Formula  System  Functional  Remark  Result
free-standing (-111) slab of monoclinic (P21/c) Hf0.5Zr0.5O2 with 6 cation layers  Hf and Zr on alternating cation planes, unpassivated surfaces, 1 Zn_Hf and 1 V_O per 44 Å² supercell, dopants in the first (outermost) cation layer  LDA on r2SCAN+rVV10 geometries  not checked against measurements  doping energy with wurtzite ZnO as Zn reservoir and monoclinic HfO2 as product phase 0.399 eV per Zn; vacuum-level offset of the doped film minus that of the undoped film (dopant-side face relative to the opposite face) 0.09 eV
free-standing (001) slab of monoclinic (P21/c) ZrO2 with 6 cation layers  p(2×1), clean surfaces, 1 Zn on Zr sites plus 1 O vacancy per 54 Å², dopants one cation layer below the surface  r2SCAN on r2SCAN+rVV10 geometries  not checked against measurements  doping energy with wurtzite ZnO as Zn reservoir and monoclinic ZrO2 as product phase 1.011 eV per Zn; vacuum-level offset of the doped film minus that of the undoped film (dopant-side face relative to the opposite face) -0.11 eV